Within SevenNet-l3i5 (machine-learned potential), N2NiPb2 (Fmmm, no. 69) is found to have a V/N of 18.4 Å³ per atom.